Calculated properties

r2SCAN gives Ba₃CuSn₃ (space group #12) a mean Bader charge on barium atoms of 1.22 e, a mean Bader charge on copper atoms of -0.43 e and a mean Bader charge on tin atoms of -1.07 e.
r2SCAN gives Ca₂Ni₄Ga₃Si (space group #115) a mean Bader charge on calcium atoms of 1.40 e, a mean Bader charge on nickel atoms of -0.62 e, a mean Bader charge on gallium atoms of -0.07 e and a mean Bader charge on silicon atoms of -0.09 e.
r2SCAN predicts that Ra₂YbAg₅S₆ (space group #12) has a mean Bader charge on silver atoms of 0.34 e, a mean Bader charge on radium atoms of 1.52 e, a mean Bader charge on ytterbium atoms of 1.82 e and a mean Bader charge on sulfur atoms of -1.10 e.
r2SCAN predicts that Si(PO₄)(OH) (space group #15) has a mean Bader charge on hydrogen atoms of 0.65 e, a mean Bader charge on silicon atoms of 3.38 e, a mean Bader charge on phosphorus atoms of 3.94 e and a mean Bader charge on oxygen atoms of -1.59 e.
r2SCAN predicts that hilgardite-type Ba₂B₅O₉Cl has a mean Bader charge on barium atoms of 1.66 e, a mean Bader charge on boron atoms of 2.43 e, a mean Bader charge on oxygen atoms of -1.63 e and a mean Bader charge on chlorine atoms of -0.80 e.
r2SCAN predicts that Ca₃Au₃Sn (space group #12) has a mean Bader charge on calcium atoms of 1.41 e, a mean Bader charge on gold atoms of -1.35 e and a mean Bader charge on tin atoms of -0.18 e.
r²SCAN+U+rVV10 predicts that C₁₀H₃₂CoN₆O₁₆S₂ (space group #2) has a mean Bader charge on nitrogen atoms of -1.34 e, a mean Bader charge on hydrogen atoms of 0.45 e, a mean Bader charge on cobalt atoms of 1.50 e, a mean Bader charge on carbon atoms of 0.55 e, a mean Bader charge on oxygen atoms of -1.34 e and a mean Bader charge on sulfur atoms of 4.07 e.
r²SCAN+rVV10 predicts that C₆H₄Br₂S (space group #14) has a mean Bader charge on carbon atoms of -0.10 e, a mean Bader charge on hydrogen atoms of 0.09 e, a mean Bader charge on sulfur atoms of 0.28 e and a mean Bader charge on bromine atoms of -0.01 e.
r2SCAN predicts that Ag₇Zr₆F₃₁ (space group #148) has a mean Bader charge on silver atoms of 0.83 e, a mean Bader charge on zirconium atoms of 2.91 e and a mean Bader charge on fluorine atoms of -0.75 e.
r2SCAN predicts that ScRu₅Ga₄ (space group #123) has a mean Bader charge on scandium atoms of 1.49 e, a mean Bader charge on ruthenium atoms of -0.71 e and a mean Bader charge on gallium atoms of 0.51 e.
r²SCAN+rVV10 gives Rb3PrNd2S6 (space group C2/m) a mean Bader charge on rubidium atoms of 0.80 e, a mean Bader charge on praseodymium atoms of 1.97 e, a mean Bader charge on neodymium atoms of 1.96 e and a mean Bader charge on sulfur atoms of -1.38 e.
r2SCAN predicts that Sc₃Zn₂Al₃ (space group #63) has a mean Bader charge on scandium atoms of 1.45 e, a mean Bader charge on zinc atoms of -1.86 e and a mean Bader charge on aluminum atoms of -0.21 e.
r2SCAN gives LaZn₃P₃ (space group #194) a mean Bader charge on lanthanum atoms of 1.66 e, a mean Bader charge on zinc atoms of 0.66 e and a mean Bader charge on phosphorus atoms of -1.21 e.
r²SCAN+U gives MgMnFeO₄ (space group #91) a mean Bader charge on magnesium atoms of 1.75 e, a mean Bader charge on manganese atoms of 1.84 e, a mean Bader charge on iron atoms of 1.82 e and a mean Bader charge on oxygen atoms of -1.35 e.
r²SCAN+U predicts that Mn3O4 (space group I41/a) has a mean Bader charge on manganese atoms of 1.72 e and a mean Bader charge on oxygen atoms of -1.29 e.
r2SCAN predicts that CaMgAg₄Al₂ (space group #166) has a mean Bader charge on calcium atoms of 1.39 e, a mean Bader charge on magnesium atoms of 1.60 e, a mean Bader charge on silver atoms of -1.11 e and a mean Bader charge on aluminum atoms of 0.73 e.